compound, case, method, remark, result
"Cl transport along the coincidence interface of Cu(111) with TaN(0001) of WC type, N-terminated", "commensurate 4:3 interface supercell, rotated 30°, TaN strained -0.6%/-0.6%", PBEsol, the same calculation in r2SCAN missed its lab check; an idealized interface, energy of the substitutional Cl above the most stable state of Cl there 0.00 eV; energy of the pair of substitutional Cl and a vacancy on Cu sites above the most stable state of Cl there 0.00 eV
Cl diffusion along the coincidence interface of Cu(001) with TiN(001), "matched at 13:9 surface cells, rotated by 33.7°, TiN strained by 1.5% and 1.5%", r²SCAN, this method missed its lab check; an idealized interface, energy of the substitutional Cl above the most stable state of Cl there 0.10 eV; energy of the pair of substitutional Cl and a vacancy on Cu sites above the most stable state of Cl there 0.00 eV; energy of the Cl interstitial or interstitialcy above the most stable state of Cl there 0.63 eV
grain boundary diffusion of Cl along the Σ5 (310)[001] symmetric tilt grain boundary in fcc Rh, -, r²SCAN, this method missed its lab check, energy of the substitutional Cl above the most stable state of Cl there 0.00 eV; energy of the pair of substitutional Cl and a vacancy on Rh sites above the most stable state of Cl there 0.42 eV; energy of the Cl interstitial or interstitialcy above the most stable state of Cl there 0.36 eV